compound; system; theory; remark; segregation energy from the same sort of site in bulk NiAl (negative if bound) (most stable site) [eV]
Ru_Ni defect at the Σ9 (221)[1-10] symmetric tilt GB in CsCl-type NiAl; 1.35 solute atoms per nm²; r2SCAN; "not checked against measurements; a lower structure may exist; the solute's site lies off the boundary plane"; 0.07